Calculations on a neutral Ta vacancy in TaNbO5 (space group Pm) (28-atom cell) with GGA-PBEsol yield a mean radial displacement of the defect's first coordination shell (positive outward) of 0.121 Å and a largest host-atom relaxation distance of 0.584 Å. Calculations on a neutral Mo-on-Ta antisite in MoTaSe2Te2 (space group P-6m2) (24 atoms per supercell) with rev-vdW-DF2 yield a mean radial displacement of the defect's first coordination shell (positive outward) of -0.056 Å and a largest host-atom relaxation distance of 0.135 Å.